Simulation summary

Formula & Case & Method & Remark & Substitution energy [eV] \\
\hline
epsilon-GaTe & P_Te (site 1 of 2), 1 in 16 & rev-vdW-DF2 & doubtful & 0.6 \\